When gaseous VH(OEt)3 (name: triethoxohydridovanadium) is calculated with ωB97X-D3(BJ), the lowest Hirshfeld spin population on one ethoxo ligand is 0.00 and the highest Hirshfeld spin population on one ethoxo ligand is 0.05.